[r2SCAN+rVV10] orthorhombic MgB4(101) grown on rhombohedral RbTbSe2(10-14): work of separation = 1.39 J/m², shortest distance across = 2.52 Å, interface dipole = -0.05 eV
[r2SCAN with HSE06 band edges] TiGe2/ZnO(000-1) interface (remark: this method failed its lab check): electron barrier = 0.27 eV, hole barrier = 2.23 eV
[HSE06 with spin–orbit coupling] Al0.1875Ga0.8125N/Al0.3125Ga0.6875N heterostructure (substrate: Al0.1875Ga0.8125N(0001)): electron barrier from the first layer into the second = 0.132 eV, calculated first layer's gap = 3.603 eV, calculated second layer's gap = 3.855 eV
[r2SCAN+rVV10 with HSE06 band edges] tetragonal SnO(001)/eulytite-type Bi4Ge3O12(100) stack: valence offset (film less substrate) = 3.00 eV